Computed values

Formula	Symmetry	Theory	Result
Ir4Cr	I4/m, No. 87	SevenNet-l3i5 (machine-learned potential)	elastic stiffness coefficient c44 201.5 GPa; Voigt-Reuss-Hill Poisson ratio ν_VRH 0.326; longitudinal acoustic velocity (polycrystalline average) 5.123 km s⁻¹; transverse sound velocity v_t of the polycrystalline aggregate 2.602 km s⁻¹; Θ_D (elastic) 360.3 K
MnUBa2S6	Fm-3m, No. 225	TASK	magnetic moment 0.5 μB per atom
Al2GaInCu4S8	Amm2, No. 38	DFT (LDA)	computed electronic band gap 0.6 eV
V5CN4	R-3m, No. 166	DFT-r2SCAN	D_calc 6.146 g/cc; average nearest-neighbor distance ⟨d_NN⟩ 2.043 Å; a 2.908 Å; unit-cell parameter c 35.72 Å; mean V-site bond distance (CN = 6) 2.059 Å